{"compound": "monoclinic PbGe2Br6", "space_group": "C2/m", "system": "free-standing 2D crystal, thickness of 3 layers", "method": "HISS", "calculated minimum direct band gap [eV]": 3.506}
{"compound": "monoclinic Hf2SnSe6", "space_group": "C2/m", "system": "free-standing 2D crystal, thickness of 2 layers", "method": "HSE06+D3", "calculated minimum direct band gap [eV]": 1.635}
{"compound": "rhombohedral CdS (cadmium sulfide)", "space_group": "R3m", "method": "HSE06", "calculated minimum direct band gap [eV]": 2.150, "expt.": "CdS (wurtzite, P63mc): band gap 2.42 eV (at Γ)"}
{"compound": "monoclinic ordered PtS0.5Te1.5", "space_group": "C2/m", "system": "free-standing 2D crystal, number of layers: 1", "method": "HSE06+D3(BJ)", "calculated minimum direct band gap [eV]": 1.017}
{"compound": "monoclinic K2Sn3Te5(100) slab", "space_group": "C2/m", "system": "thickness t = 13.6 Å", "method": "PBEsol+D3(BJ)", "calculated minimum direct band gap [eV]": 0.349}
{"compound": "rhombohedral ordered Mg0.5Hg0.5I(11-20) slab", "space_group": "R-3m", "system": "thickness t = 10.2 Å", "method": "sX-LDA", "calculated minimum direct band gap [eV]": 2.269}
{"compound": "RaCd2P2", "space_group": "P-3m1", "system": "(11-20) surface, 11.0 Å film", "method": "HSE06", "calculated minimum direct band gap [eV]": 1.076}
{"compound": "trigonal Ag2HfCl6", "space_group": "P-31m", "system": "free-standing 2D crystal, thickness of 4 layers", "method": "HSE06+D3", "calculated minimum direct band gap [eV]": 4.157}
{"compound": "orthorhombic Pb4CdS5(010) slab", "space_group": "Immm", "system": "thickness t = 11.7 Å", "method": "HSE06", "calculated minimum direct band gap [eV]": 1.821}
{"compound": "monoclinic ScAgF4(010) slab", "space_group": "P2_1/c", "system": "thickness t = 12.9 Å", "method": "HSE06", "calculated minimum direct band gap [eV]": 4.530}
{"compound": "monoclinic Ga2Al5N7(001) slab", "space_group": "C2/m", "system": "thickness t = 12.8 Å", "method": "HSE06", "calculated minimum direct band gap [eV]": 2.984}
{"compound": "monoclinic CsMgTlTe2", "space_group": "C2/m", "method": "PBEsol", "calculated minimum direct band gap [eV]": 1.712}
{"compound": "MgPbSnS3", "space_group": "P3m1", "system": "(11-20) surface, 4.0 Å film", "method": "LDA", "calculated minimum direct band gap [eV]": 2.232}
{"compound": "Li3BrI2", "space_group": "Imm2", "system": "(010) surface, 13.1 Å film", "method": "HSE12s", "calculated minimum direct band gap [eV]": 5.383}
{"compound": "rhombohedral Mg2Pb2SnS5(11-20) slab", "space_group": "R3m", "system": "thickness t = 7.9 Å", "method": "HSE06", "remark": "doubtful: the cells may differ in a second way, such as a distortion that only some of them made, so their differences needn't come from the stated change", "calculated minimum direct band gap [eV]": 2.510}
{"compound": "monoclinic Ga4N2PAs(010) slab", "space_group": "Cm", "system": "thickness t = 5.3 Å", "method": "LDA", "calculated minimum direct band gap [eV]": 1.006}
{"compound": "monoclinic K2HgTe2(001) slab", "space_group": "C2/m", "system": "thickness t = 8.4 Å", "method": "HSE06", "calculated minimum direct band gap [eV]": 2.643}
{"compound": "Mg6S5Se", "space_group": "C2/m", "method": "SCAN+rVV10", "calculated minimum direct band gap [eV]": 3.286}
{"compound": "orthorhombic Mg2SiO4 (magnesium orthosilicate)", "space_group": "Fddd", "system": "(001) surface plane, thickness t = 5.4 Å", "method": "PBEsol", "calculated minimum direct band gap [eV]": 3.330, "expt.": "bulk Mg2SiO4 (forsterite, Pnma): band gap 8.7 eV (300 K, normal-incidence specular reflectance)"}
{"compound": "trigonal CaZn2P2(10-11) slab", "space_group": "P-3m1", "system": "thickness t = 6.1 Å", "method": "LDA", "calculated minimum direct band gap [eV]": 0.866}
{"compound": "beta-HCoO2", "method": "HSE06", "calculated minimum direct band gap [eV]": 4.194}
{"compound": "orthorhombic BaAu2SnS4(010) slab", "space_group": "I222", "system": "thickness t = 3.8 Å", "method": "HSE06", "calculated minimum direct band gap [eV]": 3.217}
{"compound": "CaLaAgTe3", "space_group": "P21/m", "system": "(010) surface, 6.5 Å film", "method": "HSE06", "calculated minimum direct band gap [eV]": 1.336}
{"compound": "tetragonal ThNAt", "space_group": "P4/nmm", "system": "free-standing 2D crystal, number of layers: 1", "method": "r2SCAN+D3(BJ)", "calculated minimum direct band gap [eV]": 3.086}